Task: estimate the r²SCAN+rVV10 result for one Br atom on free-standing graphene with a single C vacancy whose 3 rim atoms are replaced by N (activated complex for permeation) (remark: bonds of the sheet break open).
Answer: maximum guest harmonic frequency in the rigid-sheet approximation 314 1/cm, 2nd highest harmonic wavenumber of the guest with the sheet frozen 270 1/cm and 3rd highest harmonic normal-mode frequency of the guest with all host atoms frozen 115 1/cm

Q: What does r²SCAN+rVV10 give for one He atom on free-standing graphene with a divacancy whose 4 rim atoms each carry one H (at the transition state for passing through)?
A: The maximum guest harmonic frequency in the rigid-sheet approximation is 764 1/cm, the 2nd highest harmonic wavenumber of the guest with the sheet frozen is 739 1/cm and the frozen-sheet imaginary wave number ν̃‡ along the reaction coordinate is 341 1/cm.